Computed values

Co5WSi4 (space group P4/mmm)
functional: PBEsol
net spin moment: 0.25 μB/atom

Ti2NbSiGe5 (space group C2, No. 5)
functional: PBEsol
density of electronic states g(E) within roughly 0.2 eV on either side of the Fermi level: 0.332 states/eV per atom